Computed values

formula, space group, system, functional, remark, heat of formation [eV/atom], measured
NbSe2, No. 194, -, SCAN, doubtful: it includes the strain energy of another functional's geometry, -0.9, -
SrEuGe4, I-4m2, -, PET-OMat-S (machine-learned potential), -, -0.5, -
Pd4Se, No. 114, -, r2SCAN, -, -0.2, -
HfZr4N5, R-3m, -, LAK, doubtful: it includes the strain energy of another functional's geometry, -1.8, -
Mn3Pt, No. 194, -, r2SCAN, -, 0.2, -
Sn4S6TeSe, Pm, -, r2SCAN, doubtful: it includes the strain energy of another functional's geometry, -0.4, -
LaTi2BiO6, Pmm2, -, MACE-MPA-0 (machine-learned potential), -, -2.8, -
NiCuAl2, No. 123, -, SevenNet-0 (machine-learned potential), doubtful: it relaxed to a cell whose proportions differ from the given one's by over 8%, -0.5, -
Mg3Cu5, No. 38, -, PBEsol, -, 0.0, -
Mg2Cd2ZnHgO6, No. 8, -, SevenNet-0+D3(BJ) (machine-learned potential), -, -1.5, -
Sn2SSe3, No. 10, -, SCAN, doubtful: it includes the strain energy of another functional's geometry, -0.4, -
MgZnSi2O6, No. 146, -, PBEsol, -, -2.6, -
Sr7CaIn2Bi2, No. 42, -, PBE, -, -0.5, -
Si3GeO8, No. 156, -, PBEsol, doubtful: it includes the strain energy of another functional's geometry, -2.5, -
Al2NP, No. 160, -, r2SCAN, doubtful: it includes the strain energy of another functional's geometry, -0.8, -
Cu3Au-type Au3Li, -, -, PW91, doubtful: it includes the strain energy of another functional's geometry, -0.4, -
Sc3Ga2N5, No. 139, -, PET-OMAD-S (machine-learned potential), -, -1.3, -
zinc-blende BAs, -, -, PBE+D3, doubtful: it includes the strain energy of another functional's geometry, 0.0, -
InGaS2, R3m, -, rev-vdW-DF2, -, -0.6, -
Mg2AgZn, No. 225, -, PBE, -, -0.2, -
Pb6SnS7, No. 166, -, PET-MAD-S 1.6 (machine-learned potential), -, -0.7, -
V2TaNbS8, No. 71, -, PBEsol, -, -0.9, -
ScSbSTe2, No. 160, "free-standing 2D crystal, 1 layer thick", optB88-vdW, -, -0.8, -
A-type Lu2O3, P-3m1, -, MACE-MPA-0 (machine-learned potential), -, -3.8, "Lu2O3 (Ia-3): formation enthalpy = -452.8 kcal/mol (298 K, combustion calorimetry)"
WS2, No. 194, -, PET-OMAD-S+D3(BJ) (machine-learned potential), -, -1.0, "formation enthalpy = -259.41 kJ/mol, or -0.89619 eV/atom (298 K)"
Mg3P2, Pn-3m, -, SevenNet-0 (machine-learned potential), -, -0.5, Mg3P2 (Ia-3): formation enthalpy = -464.42 kJ/mol (298 K)
Co2SbAsSe2, No. 4, -, PET-OMat-S (machine-learned potential), -, -0.3, -
Al4B2O, No. 8, -, WC, doubtful: it includes the strain energy of another functional's geometry, -0.3, -
ZnBi2O6, Pmn21, -, PBE, -, -0.8, -
InGaAlAsSb2, No. 8, -, MACE-MPA-0 (machine-learned potential), -, -0.2, -
WMoS2Se2, No. 6, "free-standing 2D crystal, 1 layer thick", r²SCAN+D3(BJ), -, -0.8, -
InGaAsSb, No. 160, -, MACE-MPA-0 (machine-learned potential), -, -0.1, -